According to r2SCAN, an O atom (bonded to 2 Ga and 1 Zn at 1.82 to 2.12 Å) in amorphous Ga-Zn-O with Ga:Zn = 5:1 (sample 1, generated by quenching, no defect introduced) (remark: such values missed their lab check; a learned potential made the glass) has a ¹⁷O quadrupolar coupling constant C_Q of 5.27 MHz and an EFG asymmetry parameter η of 0.64. At the LAK on r2SCAN geometries level, an In atom (bonded to 5 O at 2.09 to 2.19 Å) in amorphous indium gallium zinc oxide with an atomic ratio of In:Ga:Zn = 3:1:2 (sample 7, generated by quenching, no defect introduced) (remark: such values missed their lab check, which had only other elements; a learned potential made the glass) shows a ¹¹⁵In NQCC (C_Q) of -170 MHz.